## protonation of adsorbed acac by HCOOH* to form Hacac* and HCOO* on Ru(0001), Hacac: acetylacetone (enol), acac: acetylacetonate
r2SCAN+rVV10//rev-vdW-DF2 results
remark: the same calculation in rev-vdW-DF2 missed its lab check; the top lies below the separated reactants or products
E_act vs. separately adsorbed reactants: -0.15 eV

## the reaction cyclo[C(CHCH)CHCHCHCH]* + O* → cyclo[C(CHC)CHCHCHCH]* + OH* on Rh(111)
rev-vdW-DF2 results
remark: this method missed its lab check
E_act vs. separately adsorbed reactants: 1.32 eV

## *AlH2 + *NiCl2 → *AlH2Cl + *NiCl on the mixed Al/Ni-terminated NiAl(110) surface
optB88-vdW//rev-vdW-DF2 results
remark: the same calculation in rev-vdW-DF2 missed its lab check; the saddle is only one stage's, and another may be higher; DFT didn't follow the whole path
E_act vs. separately adsorbed reactants: 0.15 eV

## CH3CH2C(O)CCCHCHCH* + O* → CH3CH2C(O)CCCHCHC* + OH* on Mo(321)
optB88-vdW//rev-vdW-DF2 results
remark: the same calculation in rev-vdW-DF2 missed its lab check
E_act vs. separately adsorbed reactants: 1.43 eV